According to LDA, the (11-20) surface of In2CS (space group R3m) (5.7 Å film) has an IP of 4.94 eV. At the PET-MAD-S 1.6+D3(BJ) (machine-learned potential) level, Sb4Se3STe2 (space group Pm) shows an incompressibility of 33 GPa. At the PBEsol+D3 level, the monoclinic ordered GaP0.5As0.5(100) surface (space group C2/m) (13.1 Å film) shows a γ_surf of 1.28 J/m². According to SevenNet-l3i5+D3(BJ) (machine-learned potential), a two-dimensional structure of monoclinic ordered Hf0.5Zr0.5S0.5Se1.5 (space group Pm) (1 layer) has a formation enthalpy of -1.31 eV/atom.